{"compound": "Pb3ZrTiRuO9", "space_group": "Amm2", "system": "+1.2% biaxial strain in the (100) plane", "method": "HSE06 hybrid DFT", "atomic volume [Å³/atom]": 13.3}
{"compound": "ScNi2Pt2Au", "space_group": "Imm2", "system": "+1.6% biaxial strain in the (001) plane", "method": "PET-MAD-S 1.6 (machine-learned potential)", "atomic volume [Å³/atom]": 15.3}
{"compound": "nickel nitride", "space_group": "P6_322", "method": "DFT (PBEsol)", "atomic volume [Å³/atom]": 9.5}
{"compound": "CoCrSb", "space_group": "Pnma", "method": "HSE06 hybrid DFT", "remark": "doubtful: it relaxed to a cell whose proportions differ from the given one's by over 8%", "atomic volume [Å³/atom]": 17.8}
{"compound": "LaLuP2", "space_group": "P4/mmm", "method": "DFT (PBEsol)", "atomic volume [Å³/atom]": 23.7}
{"compound": "Ag2CuSnTe4", "space_group": "Fmm2", "method": "PET-OMat-S (machine-learned potential)", "atomic volume [Å³/atom]": 31.6}
{"compound": "Ge2S3H2", "space_group": "R-3", "system": "+1.5% biaxial strain in the (0001) plane", "method": "r²SCAN+D3(BJ)", "atomic volume [Å³/atom]": 20.6}
{"compound": "La4SnSbTe2", "space_group": "P2/m", "method": "HSE06 hybrid DFT", "atomic volume [Å³/atom]": 34.7}
{"compound": "TaNb6Co6", "space_group": "R-3m", "method": "SevenNet-l3i5 (machine-learned potential)", "atomic volume [Å³/atom]": 14.5}
{"compound": "La2NiCu", "space_group": "Fm-3m", "method": "r2SCAN meta-GGA", "atomic volume [Å³/atom]": 23.1}
{"compound": "Ba2HgAs2", "space_group": "Cmc21", "method": "r2SCAN meta-GGA", "atomic volume [Å³/atom]": 32.9}
{"compound": "PbMgSe2", "space_group": "P4/mmm", "method": "r2SCAN meta-GGA", "atomic volume [Å³/atom]": 25.6}
{"compound": "Ni4Cu3Zn", "space_group": "I4/mmm", "method": "DFT (PBEsol)", "atomic volume [Å³/atom]": 11.0}
{"compound": "Y3AlTe6", "space_group": "R-3", "method": "DFT (PBEsol)", "atomic volume [Å³/atom]": 31.0}
{"compound": "MgRh2S4", "space_group": "Fd-3m", "method": "vdW-DF2", "atomic volume [Å³/atom]": 20.1}
{"compound": "CdI2-type zirconium ditelluride", "system": "+0.8% uniaxial strain along [1-100]", "method": "r²SCAN+D3(BJ)", "atomic volume [Å³/atom]": 30.8}